First-principles data

Compound	Symmetry	Case	Theory	Remark	Result
hexagonal niobium mononitride	No. 187	yttrium impurity atoms dissolved, Δμi ≤ 0 and vacancy E_f ≥ 0 as the only bounds on the rich limits, no limits from other compounds	RPBE on r²SCAN geometries	the same calculation in r2SCAN missed its lab check	equilibrium activation energy for diffusion by the Nb vacancy mechanism, relative to its most stable site (Nb-rich limit) 5.29 eV; equilibrium Ea for Nb-vacancy-assisted diffusion from the ground-state site, N-rich 3.38 eV
tetragonal Nb4N3	No. 139	indium impurity atoms dissolved, Δμi ≤ 0 and vacancy E_f ≥ 0 as the only bounds on the rich limits, no limits from other compounds	optB86b-vdW on r²SCAN geometries	the same calculation in r2SCAN missed its lab check; this route is in doubt	equilibrium activation energy for diffusion by the Nb vacancy mechanism, relative to its most stable site (Nb-rich limit) 5.19 eV; equilibrium Ea for Nb-vacancy-assisted diffusion from the ground-state site, N-rich 3.17 eV
NbC	Fm-3m	dissolved Bi, rich limits set by the pure elements or spontaneous vacancies, ignoring other compounds	optB86b-vdW on r²SCAN geometries	the same calculation in r2SCAN missed its lab check; this route is in doubt	equilibrium activation energy for diffusion by the Nb vacancy mechanism, relative to its most stable site (Nb-rich limit) 6.90 eV; equilibrium Ea for C-vacancy-assisted diffusion from the ground-state site, Nb-rich 5.84 eV; equilibrium Ea for Nb-vacancy-assisted diffusion from the ground-state site, C-rich 6.78 eV; equilibrium activation energy for diffusion by the C vacancy mechanism, relative to its most stable site (C-rich limit) 6.21 eV